rev-vdW-DF2 on r2SCAN+rVV10 geometries predicts that one CH4 molecule in low-density a-SiO2 (one amorphous cell, at its Si9O9 ring bottleneck, nearest atom 2.62 Å from the center in the gas-free matrix, minimum penetrant–matrix distance H–O 2.24 Å) (remark: not checked against measurements; the glass is a bond-switching model) has a barrier to permeation (highest point of the easiest path through the glass, relative to the free gas) of 0.07 eV and a barrier to diffusion (highest point of the easiest path through the glass, relative to the lowest site) of 0.36 eV.